Simulation summary

At the r2SCAN+rVV10 level, (ethylcyclopentadienyl)(pyrrolyl)ruthenium adsorbed on a full inhibitor layer of butanethiol (bound by BuSH → C4H9S* + ½ H2; 5.6 per nm²) on pristine TiN(100) (supercell area of 1.78 nm²) (remark: its electronic state is in doubt; the reference layer relaxed to a lower form) shows a closest N···H contact, N of the molecule to H of an inhibitor of 2.61 Å, a height of the precursor Ru atom above the topmost heavy atom of the undisturbed layer of 4.0 Å and a q_Bader of the adsorbed molecule of 0.00 e.
According to transition-state theory on rev-vdW-DF2//r2SCAN+rVV10, tetrakis(ethylmethylamido)hafnium adsorbed on a full inhibitor layer of butanethiol (bound by BuSH → C4H9S* + ½ H2; 6.1 per nm²), less one molecule per cell, on bare (110) face of tungsten (lateral cell area 1.48 nm², under 10 Pa of gas) (remark: not checked against measurements; the reference layer relaxed to a lower form; with estimated vibrations) has a log10 of the equilibrium fractional coverage of the molecular (non-dissociated) precursor state at 250 °C, ignoring its reactions of -11.5.
According to rev-vdW-DF2//r2SCAN+rVV10, the reaction Ru(acac)3 → Ru(acac)2* + acac* (Ru(acac)3 = tris(acetylacetonato)ruthenium) on bare (111) face of platinum (supercell area of 1.67 nm²) (remark: r2SCAN+rVV10 missed its lab check on barriers; a higher saddle may lie on the way; its electronic state is in doubt; the saddle may be that of another motion) has an energy of the transition state with respect to the separated reactants of -1.36 eV.
At the transition-state theory on HSE06-D3(BJ)//r2SCAN+rVV10 level, the reaction OctPO3H2* → OctPO3H2 at a full inhibitor layer of octylphosphonic acid (bound by OctPO3H2 + OH* → PC8H17O3* + H* + H2O; 5.0 per nm²) on OH-terminated amorphous HfO2 (6.7 OH nm⁻²) (supercell area of 1.19 nm²) (remark: r2SCAN+rVV10 missed its lab check on layers' densities and losses; from a constrained structure, not a true saddle; one patch of a glass that a learned potential made; the loss may only thin the layer; with estimated vibrations) shows a log₁₀ of the net reaction rate per surface site (s⁻¹) at 150 °C, side reactions ignored of -5.1, a log₁₀ of the net reaction rate per surface site (s⁻¹) at 250 °C, side reactions ignored of 0.4, a log₁₀ of the net reaction rate per surface site (s⁻¹) at 350 °C, side reactions ignored of 4.0 and a log₁₀ of the net reaction rate per surface site (s⁻¹) at 450 °C, side reactions ignored of 6.7.
According to r2SCAN+rVV10, the reaction C3H7O* → C3H6O + H* at a full inhibitor layer of isopropanol (bound by iPrOH → C3H7O* + ½ H2; 3.4 per nm²) on bare (111) face of copper (supercell area of 1.48 nm²) has a C–H separation at the saddle point for the bond that breaks of 1.76 Å, an O-Cu interatomic distance at the TS geometry (min. of 3 bonds broken in the reaction) of 2.13 Å, a longest oxygen–copper distance in the transition state among the 3 such bonds broken in the reaction of 2.70 Å, a lower bound on ν_imag of the transition state of 833 cm-1 and a zero-point correction to the energy barrier (ΔZPE‡) of -0.22 eV.
At the r2SCAN+rVV10 level, the reaction O-H* + Ir(MeCp)(chd) → O-Ir(MeCp)(chd·H)* (Ir(MeCp)(chd) = (1,3-cyclohexadiene)(methylcyclopentadienyl)iridium) on methylated a-SiO2 (SiOCH model) with 2.8 Si-CH3 and 1.4 OH per nm² (supercell area of 1.45 nm²) (remark: one patch of a glass that a learned potential made; the slab may have a lower form) shows a Bader partial charge on the reacting O atom in the transition-state structure of -1.58 e, a Bader partial charge on the reacting H atom in the transition-state structure of 0.15 e, a Bader partial charge on the reacting Ir atom in the transition-state structure of 0.73 e and a Bader partial charge on the reacting C atom in the transition-state structure of -0.05 e.
According to rev-vdW-DF2//r2SCAN+rVV10, the reaction [C6H6N]* + HfCl4 → Cl* + [C6H6N]HfCl3* at a full inhibitor layer of aniline (bound by aniline → C6H6N* + ½ H2; 3.9 per nm²) on Mo(110)-(2×1)-O (0.5 ML, threefold hollow sites) (supercell area of 1.82 nm²) (remark: not checked against measurements) has a reaction energy before product desorption, relative to the separated reactants of -0.57 eV and an overall reaction energy, separated reactants to separated products of 1.45 eV.
At the r2SCAN+rVV10 level, the reaction Mo(NtBu)2(NMe2)* + H2 → MoH(NtBu)2* + HNMe2 on β-Si3N4(0001) with 6.0 OH and 6.0 NH per nm², carrying the product of O-H* + Mo(NtBu)2(NMe2)2 → O-Mo(NtBu)2(NMe2)* + HNMe2 (1.50 nm² cell) (remark: not checked against measurements; the adsorbed and transition states count from slightly different forms of the surface; the precursor's own reaction is doubtful; the reference surface relaxed to a lower form; the slab has a lower form) shows an ETS − EIS, with the adsorbed state as initial state (IS) of 1.41 eV.
According to transition-state theory on optB88-vdW//r2SCAN+rVV10, the reaction C6H9* + H2 → BuCCH + H* at a full inhibitor layer of 1-hexyne (bound by BuCCH → C6H9* + ½ H2; 6.3 per nm²) on bare Ru(0001) (1.57 nm² cell, gas at 10 Pa) (remark: r2SCAN+rVV10 missed its lab check on layers' densities and losses; a higher saddle may lie on the way; a lower path may exist; the loss may only thin the layer) has a log₁₀ of the net reaction rate per surface site (s⁻¹) at 150 °C, side reactions ignored of -13.8, a log₁₀ of the net reaction rate per surface site (s⁻¹) at 250 °C, side reactions ignored of -10.6, a log₁₀ of the net reaction rate per surface site (s⁻¹) at 350 °C, side reactions ignored of -8.4 and a log₁₀ of the net reaction rate per surface site (s⁻¹) at 450 °C, side reactions ignored of -6.8.
According to r2SCAN+rVV10, the reaction Mo(NMe2)3* + H2 → MoH(NMe2)2* + HNMe2 on Si(100)-(2×1), with one H on each dimer atom, carrying the product of Si-H* + Mo(NMe2)4 → Si-Mo(NMe2)3* + HNMe2 (supercell area of 1.18 nm²) (remark: the precursor's own reaction is doubtful) has a dTS(H–N) of the bond formed in the reaction of 1.26 Å, a dTS(Mo–H) of the bond formed in the reaction of 1.92 Å, a H-H distance at the transition state, for a bond that the reaction breaks of 1.10 Å, a Mo–N separation at the saddle point for the bond that breaks of 2.06 Å, a lower bound on ν_imag of the transition state of 1174 cm-1 and a ZPE contribution to the energy of the transition state measured from the separated reactants of 0.11 eV.
At the HSE06-D3(BJ)//r2SCAN+rVV10 level, the reaction Mo(PhEt)2 → C16H19Mo* + H* (by C-H scission; Mo(PhEt)2 = bis(ethylbenzene)molybdenum) on amorphous WO3 with 4.1 × 10¹⁴ OH/cm² (model of W native oxide) (supercell area of 1.46 nm²) (remark: not checked against measurements; its electronic state is in doubt; one patch of a glass that a learned potential made) shows a reaction energy before product desorption, relative to the separated reactants of -0.05 eV.
According to transition-state theory on r2SCAN+rVV10, the reaction [C6H6N]* + Ru(tmm)(CO)3 → [C6H6N]Ru(tmm)(CO)2* + CO (Ru(tmm)(CO)3 = tricarbonyl(trimethylenemethane)ruthenium) at a full inhibitor layer of aniline (bound by aniline + OH* → C6H6N* + H2O; 3.6 per nm²), less one molecule per cell, on OH-terminated wz-CoO(0001), 5.7 bridge-bonded OH per nm², a model for cobalt's native oxide (lateral cell area 1.40 nm², under 10 Pa of gas) (remark: not checked against measurements; a higher saddle may lie on the way; from a constrained structure, not a true saddle; the constraint may raise the top; with estimated vibrations) has a log10 of the attempt frequency for reaction from the adsorbed state in s⁻¹ at 250 °C of 11.9 and a common logarithm of the forward reaction rate coefficient (per second, from the adsorbed state) at 250 °C of -22.3.
At the optB88-vdW//r2SCAN+rVV10 level, the reaction Hf(NMe2)4 → Hf(NMe2)3* + NMe2* (Hf(NMe2)4 = tetrakis(dimethylamido)hafnium) at a full inhibitor layer of ethanol (bound by EtOH → C2H5O* + ½ H2; 7.8 per nm²), less one molecule per cell, on distorted cubic TaN(100), bare (supercell area of 1.54 nm²) (remark: not checked against measurements; a structure isn't fully relaxed; from a constrained structure, not a true saddle; its electronic state is in doubt; the ideal slab's distortion is peculiar to this cell; the inhibitors move aside, over an unknown barrier) shows an energy of the transition state with respect to the separated reactants of 3.12 eV, an ETS − EIS, with the adsorbed state as initial state (IS) of 4.01 eV and a transition-state destabilization by the inhibitor (positive if raised), inhibited minus uninhibited surface at their respective best sites of 5.96 eV.
At the transition-state theory on rev-vdW-DF2//r2SCAN+rVV10 level, tricarbonyl(2,3-dimethylbutadiene)ruthenium adsorbed on pristine NiAl(110) (supercell area of 0.92 nm²) (remark: not checked against measurements; the adsorbed molecule has a nearly broken bond) shows an activation energy of non-dissociative desorption at 250 °C (Arrhenius) of 1.16 eV, a decadic logarithm of the molecular desorption rate constant in s⁻¹ at 150 °C of 6.1, a decadic logarithm of the molecular desorption rate constant in s⁻¹ at 250 °C of 8.8, a decadic logarithm of the molecular desorption rate constant in s⁻¹ at 350 °C of 10.5 and a decadic logarithm of the molecular desorption rate constant in s⁻¹ at 450 °C of 11.8.
According to transition-state theory on rev-vdW-DF2//r2SCAN+rVV10, tetrakis(dimethylamido)zirconium adsorbed on a full inhibitor layer of butanethiol (bound by BuSH + OH* → C4H9S* + H2O; 3.0 per nm²) on hydroxylated monoclinic ZrO2(-111), with 4.5 bridging OH per nm² (1.33 nm² cell, gas at 10 Pa) (remark: not checked against measurements; with estimated vibrations) has a log10 of the equilibrium fractional coverage of the molecular (non-dissociated) precursor state at 250 °C, ignoring its reactions of -15.9.